PBE0 gives orthorhombic Al2Se2ClBr in Pmm2 (-2.4% (001) biaxial strain) a calculated direct band gap of 2.861 eV. PBE predicts that orthorhombic TaLaSn2O6 in Pmm2 (remark: doubtful: it includes the strain energy of another functional's geometry) has a formation enthalpy of -2.2 eV per atom.